Computed values

r²SCAN+rVV10 gives Na2LiGa3I12 in P212121 a formation enthalpy of -0.85 eV per atom.
DFT (r2SCAN) gives FeOsIr4 in P4/mmm a maximum local moment m_max of 3.02 μB, a magnetic polarization J of 0.00 T, an unsigned degree of spin polarisation at EF of 0.0 % and an energy by which FM order is favored over the best competing order of -115 meV per magnetic atom.
the Bethe-Salpeter equation (on r²SCAN's bands) gives lambda-Ta2O5 in Pbam a BSE-calculated electron–hole binding energy of the lowest-lying spin-singlet exciton of 0.274 eV, an energy of the first non-dark singlet exciton relative to the lowest singlet of 274 meV and an exciton singlet–triplet splitting of 2.6 meV.
DFT (r2SCAN) gives Cs2TlI3 in P-3m1 an energy above the lowest-energy combination of other phases of 26 meV/atom.
hybrid DFT (HSE06) predicts that Bi3O2SBr3 in P4mm has a computed minimum direct band gap of 1.44 eV.
hybrid DFT (HSE06) predicts that RaPbF4 in Cm has a formation enthalpy of -3.14 eV per atom.
rev-vdW-DF2 predicts that LiPbO(OH) in P4/nmm has a ρ of 6.76 g/cc.
DFT (r2SCAN) gives Ca2Pd3Au in R-3m a volume of 19.4 A^3/atom.